{"compound": "BaPdPt₂", "space_group": "R-3m", "method": "DFT (PBEsol)", "shear modulus G [GPa]": 52, "modulus of elasticity in tension [GPa]": 138}
{"compound": "CdBe₃S₄", "space_group": "P2₁", "method": "r2SCAN+rVV10", "shear modulus G [GPa]": 48, "modulus of elasticity in tension [GPa]": 121}
{"compound": "TlZr4Te5", "space_group": "P-6m2", "method": "r2SCAN+rVV10", "shear modulus G [GPa]": 41, "modulus of elasticity in tension [GPa]": 102}
{"compound": "NbIr₃PdAl", "space_group": "C2/m", "method": "DFT (r2SCAN)", "shear modulus G [GPa]": 138, "modulus of elasticity in tension [GPa]": 353}